Simulation summary

When GaInMgCa (F-43m) is calculated with DFT-r2SCAN, the 5s orbital population per In atom (occupied states) is 1.5, the normalized first moment of the occupied In 5s projected density of states about E<sub>F</sub> is -5.48 eV, the 5p orbital population per In atom (occupied states) is 2.8, the normalized first moment of the occupied In 5p projected density of states about E<sub>F</sub> is -2.23 eV, the 4s orbital population per Ga atom (occupied states) is 1.6 and the normalized first moment of the occupied Ga 4s projected density of states about E<sub>F</sub> is -5.80 eV.
We ran r2SCAN+rVV10 on Tl<sub>2</sub>AcO (P4/nmm) and found that its 6d orbital population per Ac atom (occupied states) is 1.3, its normalized first moment of the occupied Ac 6d projected density of states about E<sub>F</sub> is -4.29 eV, its 5f orbital population per Ac atom (occupied states) is 0.4, its normalized first moment of the occupied Ac 5f projected density of states about E<sub>F</sub> is -3.94 eV, its 6s orbital population per Tl atom (occupied states) is 1.4 and its normalized first moment of the occupied Tl 6s projected density of states about E<sub>F</sub> is -6.06 eV.